Computed values

a free-standing (001) film of 6 cation layers cut from polar orthorhombic (Pca21) HfO2, polar axis c, 1×2 cell, with 2 × (OH⁻ added on the positive face and H⁺ added on the negative face), doped with 1 Zr for Hf per 52 Å² cell, dopants in the outermost cation layer at the polarization's negative face
functional: one-shot HSE06 on r2SCAN+rVV10 orbitals and geometries
remark: the same calculation in r2SCAN+rVV10 missed its lab check
segregation energy from the film's middle (negative if favorable): -0.108 eV per Zr